{"compound": "NbMg2N3", "space_group": "C2/c", "method": "the RPA on two polymorphs", "random-phase approximation (RPA) correction to the energy with respect to the initial structure [meV atom⁻¹]": 0.0, "RPA relative energy (starting structure as zero) [meV atom⁻¹]": 0.0, "extra stabilisation relative to the starting phase due to the random phase approximation [meV atom⁻¹]": 0.0}
{"compound": "YSr2SbO6", "space_group": "P21/c", "method": "r2SCAN", "formation energy per atom [eV/atom]": -2.94}
{"compound": "Pt4Ni3", "space_group": "I4/mmm", "method": "r2SCAN", "maximum local magnetic moment [Bohr magnetons]": 1.03, "magnetization [T]": 0.53, "absolute spin polarisation at the Fermi level [%]": 56, "FM stabilisation energy against the most favourable competing order [meV per magnetic atom]": 7}
{"compound": "Cu2Mn2KAsSe2", "space_group": "P4mm", "method": "r2SCAN", "volumetric mass density [g/cc]": 5.11, "formation energy with respect to competing phases [meV atom⁻¹]": 94, "E_coh per atom [eV/atom]": 3.51}
{"compound": "SnGaCa2N3", "space_group": "P21/m", "method": "r2SCAN", "V/N [Å³/atom]": 15.4}
{"compound": "WAlLa2N5", "space_group": "P21/m", "method": "r2SCAN", "V/N [Å³/atom]": 16.2}
{"compound": "Fe3VScLu", "space_group": "R3m", "system": "double counting: fixed, bands: pbesol, kelvin: 600", "method": "PBEsol+DMFT at 600 K with a fixed double counting", "relative DMFT spectral weight of the magnetic ions at the poorer gap edge (taken as 0 for no gap or a gap set by a wide band) [%]": 0.00}
{"compound": "CoZn2CaTe4", "space_group": "Pmn21", "method": "r2SCAN", "calculated smallest valence-to-conduction band separation at the same k-point [eV]": 0.50}